Computed values

At the r2SCAN level, the (021) surface plane of orthorhombic AuCa$_{2}$N in Cmcm, orthorhombic (top layer CaAu, then N) shows a direction-averaged surface stress (tensile positive) of 0.6 N/m.

According to r2SCAN+U, the (001) surface plane of monoclinic Cr$_{3}$NaO$_{8}$ in C2/m, monoclinic (top layer a half-occupied layer of Na, then O) has a direction-averaged surface stress (tensile positive) of -0.1 N/m.

According to r2SCAN, the (010) surface plane of monoclinic AgGaS$_{3}$Zn in Cm, monoclinic (top layer AgGaS3Zn, then AgGaS3Zn) has a direction-averaged surface stress (tensile positive) of 0.6 N/m.

At the r2SCAN level, the (001) surface plane of monoclinic LaOSe$_{2}$V in C2/m, monoclinic (top layer a half-occupied layer of Se, then a half-occupied layer of V, a half-occupied layer of Se and LaSe) shows a direction-averaged surface stress (tensile positive) of 1.7 N/m.

At the r2SCAN level, DyCu2Ge2(103) in I4/mmm, no. 139 (terminated by Cu over Ge) shows a direction-averaged surface stress (tensile positive) of 0.4 N/m.

According to r2SCAN, the (100) surface plane of bcc Cr (top layer Cr, then Cr) has a direction-averaged surface stress (tensile positive) of 0.2 N/m.

At the r2SCAN level, the (11-20) surface plane of trigonal Fe$_{2}$Ga$_{3}$ in P-3m1, trigonal (top layer Fe$_{2}$Ga$_{3}$, then Fe$_{2}$Ga$_{3}$) shows a direction-averaged surface stress (tensile positive) of 1.0 N/m.

At the r2SCAN level, the (101) surface of La3Nb2N6 in I4/mmm (ending in NbN over N) shows a direction-averaged surface stress (tensile positive) of 2.3 N/m.

According to r2SCAN, the (0001) surface plane of hexagonal InS$_{2}$Sc in P6$_{3}$/mmc, hexagonal (top layer a half-occupied layer of In, then S) has a direction-averaged surface stress (tensile positive) of 0.2 N/m.

At the r2SCAN level, the (010) surface plane of triclinic O$_{5}$SSb in P-1, triclinic (top layer O, then S and O) shows a direction-averaged surface stress (tensile positive) of 0.9 N/m.

According to r2SCAN, the (001) surface plane of tetragonal B$_{2}$C$_{2}$Dy in P4/mbm, tetragonal (top layer a half-occupied layer of Dy, then B$_{2}$C$_{2}$) has a direction-averaged surface stress (tensile positive) of 1.5 N/m.

At the r2SCAN level, the (010) surface plane of orthorhombic N$_{3}$WY in Ama2, orthorhombic (top layer N, then W) shows a direction-averaged surface stress (tensile positive) of 4.1 N/m.

At the r2SCAN level, U2RhIn8(113) in P4/mmm, no. 123 (terminated by 2 In over UIn) shows a direction-averaged surface stress (tensile positive) of 1.2 N/m.

According to r2SCAN+rVV10, the (010) surface plane of wurtzite-stannite Ag$_{2}$HgS$_{4}$Sn (top layer Ag$_{2}$S$_{2}$, then S) has a direction-averaged surface stress (tensile positive) of 0.1 N/m.

At the r2SCAN+rVV10 level, the (01-12) surface plane of rhombohedral AsNaTe$_{2}$Zr$_{2}$ in R-3m, rhombohedral (top layer Te, then Zr) shows a direction-averaged surface stress (tensile positive) of 0.7 N/m.

At the r2SCAN level, the (100) surface plane of padmaite (BiPdSe) (top layer BiSe, then Pd) shows a direction-averaged surface stress (tensile positive) of 1.2 N/m.